Formula; Symmetry; Functional; Volume [A^3/atom]
ordered Cd0.125Hg0.125Zn0.75S; P3m1, No. 156; Stillinger-Weber (force field); 21.0